DFT results

Formula & Symmetry & Case & Method & Result \\
\hline
In$_{2}$CoZr$_{6}$ & P-62m, No. 189 & Mg$_{\mathrm{In}}$, 25% Mg & r²SCAN+rVV10 & density of states within about 0.4 eV of the Fermi energy 1.066 states/eV per atom \\
La2Fe2GeSi & P4mm & neutral Fe interstitial, 24-atom cell & SCAN & density of states within about 0.4 eV of the Fermi energy 0.777 states/eV per atom \\
ZnAgLaSr & Pm, No. 6 & - & vdW-DF2 & density of states within about 0.4 eV of the Fermi energy 0.935 states/eV per atom \\
Al$_{2}$Cu$_{9}$Sc & C2/m, No. 12 & - & BEEF-vdW & density of states within about 0.4 eV of the Fermi energy 0.466 states/eV per atom \\
Sn$_{2}$Cu$_{2}$Pd$_{3}$Ni & Pmmm, No. 47 & - & MS1 & density of states within about 0.4 eV of the Fermi energy 0.482 states/eV per atom \\
Cu$_{2}$LuSi$_{2}$ & I4/mmm, No. 139 & v$_{\mathrm{Si}}^{×}$, 25-atom cell & r²SCAN+D3(BJ)-ATM & density of states within about 0.4 eV of the Fermi energy 0.275 states/eV per atom \\
Rh$_{6}$MgSi$_{4}$ & P-6m2, No. 187 & - & r²SCAN+D3(BJ) & density of states within about 0.4 eV of the Fermi energy 0.357 states/eV per atom \\
ScCaSb & P4/nmm, No. 129 & v$_{\mathrm{Sb}}^{×}$, 24-atom cell & HSE06 & density of states within about 0.4 eV of the Fermi energy 0.527 states/eV per atom \\
Cu$_{3}$AsS$_{2}$Se$_{2}$ & Fmm2, No. 42 & - & r2SCAN & density of states within about 0.4 eV of the Fermi energy 0.277 states/eV per atom \\
Co$_{6}$Ti$_{7}$ & R-3m, No. 166 & - & HSE06 & density of states within about 0.4 eV of the Fermi energy 0.719 states/eV per atom \\
MoTa$_{7}$ & Im-3m, No. 229 & Mo$_{\mathrm{Ta}}^{×}$ (next to 8 Ta), 32-atom cell & r2SCAN & density of states within about 0.4 eV of the Fermi energy 1.114 states/eV per atom \\
linzhiite (iron disilicide) & - & Mn$_{\mathrm{Si}}$, 1 in 16 & HSE06 & density of states within about 0.4 eV of the Fermi energy 0.106 states/eV per atom; spin polarisation of the electronic states near the Fermi level 29.54 %; total spin moment m$_{s}$ of the cell 4.36 μB; maximum local spin moment 3.942 μB \\
PtRh$_{3}$ & P6$_{3}$/mmc, No. 194 & v$_{\mathrm{Pt}}^{×}$, 24-atom cell & PBEsol & density of states within about 0.4 eV of the Fermi energy 1.718 states/eV per atom \\
ZrSc$_{2}$S$_{3}$ & P6$_{3}$/mmc, No. 194 & v$_{\mathrm{Zr}}^{×}$, 36-atom cell & r²SCAN+SOC & density of states within about 0.4 eV of the Fermi energy 0.480 states/eV per atom \\
Ga$_{2}$RhSr$_{6}$ & P31m, No. 157 & - & v2-sregTM & density of states within about 0.4 eV of the Fermi energy 0.756 states/eV per atom \\
LaZn2In & Pmma & - & r²SCAN+SOC & density of states within about 0.4 eV of the Fermi energy 0.416 states/eV per atom \\